1. electron-attachment-induced cleavage of vapor-phase GaClI into neutral GaCl and the atomic iodine anion: r2SCAN-D4//ωB97X-D3(BJ) (remark: not checked against measurements) 0 K thermochemical limit for the reaction -1.88 eV
2. the gas-phase dissociative electron attachment e⁻ + SnMe2(OH)2 → SnMe(OH)2 + CH3⁻: CCSD(T)//ωB97X-D3(BJ) (remark: not checked against measurements) 0 K thermochemical limit for the reaction 2.90 eV
3. gas-phase dissociative electron attachment e⁻ + GaH2(SiMe3) → GaH2 + SiMe3⁻: PBE0-D3(BJ)//ωB97X-D3(BJ) (remark: not checked against measurements) 0 K thermochemical limit for the reaction 2.14 eV
4. gas-phase dissociative ionization e⁻ + nPrSH → C2H5⁺ + CH2SH + 2 e⁻, parent molecule: 1-propanethiol: PBE0-D3(BJ)//ωB97X-D3(BJ) (remark: not checked against measurements) 0 K thermochemical limit for the reaction 11.52 eV
5. gas-phase dissociative electron attachment e⁻ + AlEt → Al + C2H5⁻: r2SCAN-D4//ωB97X-D3(BJ) (remark: not checked against measurements) 0 K thermochemical limit for the reaction 2.92 eV
6. gas-phase dissociative ionization e⁻ + SiF(OEt) → SiF + OEt⁺ (rearranged) + 2 e⁻: B2GP-PLYP-D3(BJ)//ωB97X-D3(BJ) (remark: not checked against measurements) 0 K thermochemical limit for the reaction 11.25 eV
7. electron-impact cracking of GeF4 gas to GeF3⁺ + F + 2e⁻: CCSD(T)//ωB97X-D3(BJ) (remark: not checked against measurements) 0 K thermochemical limit for the reaction 15.46 eV
8. gas-phase ion-pair formation e⁻ + Ge(OH)(OtBu) → Ge(OH)⁺ + OtBu⁻ + e⁻: B2GP-PLYP-D3(BJ)//ωB97X-D3(BJ) (remark: not checked against measurements) 0 K thermochemical limit for the reaction 9.12 eV
9. SH-loss channel giving rearranged [Zr(SH)]⁻ in gas-phase DEA to Zr(SH)2: PBE0-D3(BJ)//ωB97X-D3(BJ) (remark: not checked against measurements; a ground state's spin is unsure) 0 K thermochemical limit for the reaction 1.53 eV
10. gas-phase dissociative ionization e⁻ + BHEt → BEt + H⁺ + 2 e⁻: B2GP-PLYP-D3(BJ)//ωB97X-D3(BJ) (remark: not checked against measurements) 0 K thermochemical limit for the reaction 16.83 eV
11. gas-phase ion-pair formation e⁻ + Mo(CO)3(CNMe) → Mo(CO)3⁺ + CNMe⁻ (as loosely held pieces) + e⁻, CNMe: methyl isocyanide: B2GP-PLYP-D3(BJ)//ωB97X-D3(BJ) (remark: not checked against measurements) 0 K thermochemical limit for the reaction 10.31 eV
12. gas-phase dissociative electron attachment e⁻ + Hacnac → CH3C(O)CHC(CH3)NH⁻ + CH3, parent molecule: 4-methylamino-3-penten-2-one: ωB97M-V//ωB97X-D3(BJ) (remark: not checked against measurements) 0 K thermochemical limit for the reaction 1.03 eV
13. reaction C2H5F(g) + e⁻ → CH2F⁺(g) + CH3⁻(g) + e⁻, parent molecule: fluoroethane: B2GP-PLYP-D3(BJ)//ωB97X-D3(BJ) (remark: not checked against measurements) 0 K thermochemical limit for the reaction 12.89 eV
14. gas-phase EI fragmentation pathway HNC + e⁻ → NH + C⁺ + 2e⁻, parent molecule: hydrogen isocyanide: PBE0-D3(BJ)//ωB97X-D3(BJ) 0 K thermochemical limit for the reaction 20.48 eV
15. gas-phase dissociative ionization e⁻ + InMe3(OH2) → InMe3⁺ + H2O + 2 e⁻: PBE0-D3(BJ)//ωB97X-D3(BJ) (remark: not checked against measurements) 0 K thermochemical limit for the reaction 8.26 eV
16. the gas-phase dissociative ionization e⁻ + YCl2(NHMe) → YCl2 + NHMe⁺ (rearranged) + 2 e⁻: PBE0-D3(BJ)//ωB97X-D3(BJ) (remark: not checked against measurements) 0 K thermochemical limit for the reaction 9.98 eV
17. the gas-phase dissociative ionization e⁻ + AlH2(NEt2) → AlH(NEt2) + H⁺ + 2 e⁻: PBE0-D3(BJ)//ωB97X-D3(BJ) (remark: not checked against measurements) 0 K thermochemical limit for the reaction 17.05 eV
18. the gas-phase dissociative ionization e⁻ + SeBr(NH2) → Se(NH2)⁺ + Br + 2 e⁻: r2SCAN-D4//ωB97X-D3(BJ) (remark: not checked against measurements) 0 K thermochemical limit for the reaction 10.78 eV
19. gas-phase dissociative ionization e⁻ + SiMe3(vinyl) → SiMe2(vinyl)⁺ + CH3 + 2 e⁻: ωB97M-V//ωB97X-D3(BJ) (remark: not checked against measurements) 0 K thermochemical limit for the reaction 9.94 eV
20. electron-attachment-induced cleavage of vapor-phase CH2FCHF2 into neutral CHF2CHF and the atomic hydrogen anion, parent molecule: 1,1,2-trifluoroethane: B2GP-PLYP-D3(BJ)//ωB97X-D3(BJ) (remark: not checked against measurements) 0 K thermochemical limit for the reaction 3.69 eV
21. dissociative electron attachment to gas-phase SiHCl3 yielding SiHCl2⁻ + Cl: r2SCAN-D4//ωB97X-D3(BJ) (remark: not checked against measurements) 0 K thermochemical limit for the reaction 2.47 eV
22. dissociative ionization of gaseous RuCl2(OH) to RuCl2⁺ + OH + 2e⁻ by electron impact: r2SCAN-D4//ωB97X-D3(BJ) (remark: not checked against measurements; a ground state's spin is unsure) 0 K thermochemical limit for the reaction 12.19 eV
23. neutral H loss channel in DEA to gaseous CH3CHF2 leaving CHF2CH2⁻ as a loosely bound complex, parent molecule: 1,1-difluoroethane: PBE0-D3(BJ)//ωB97X-D3(BJ) (remark: not checked against measurements) 0 K thermochemical limit for the reaction 2.60 eV
24. gas-phase dissociative electron attachment e⁻ + GeCl2(NEtMe) → GeCl(NEtMe) + Cl⁻: r2SCAN-D4//ωB97X-D3(BJ) (remark: not checked against measurements) 0 K thermochemical limit for the reaction -1.36 eV